DFT results

- Zr$_3$TiRh$_4$ intermetallic (P4/mmm), (110) slab, 8.8 Å thick film: DFT-HSE06 calculated energy band gap 0.00 eV
- Pt$_3$Ni$_5$ intermetallic (P4/mmm), (110) slab, 3.8 Å thick film: PBEsol+DMFT largest persistent d-electron local moment in the paramagnet 0.667 Bohr magnetons, highest instantaneous on-site magnetic moment of the d electrons 1.077 Bohr magnetons, quasiparticle mass enhancement factor m*/m$_b$ 2.689